{"compound": "wurtzite GaN", "space_group": "P63mc", "system": "Cd on Ga's site next to P on N's site, charge 0, spin 1/2, about Cs symmetry, nucleus: Ga with 4 N at 1.93 to 1.95 Å, 4.91 Å from the atom with the most spin, mean of 2 alike", "method": "PBEsol on HSE06 geometries", "⁶⁹Ga quadrupolar coupling constant CQ [MHz]": -5.22, "integrated spin magnetization in the atom's Voronoi volume [electrons]": 0.004}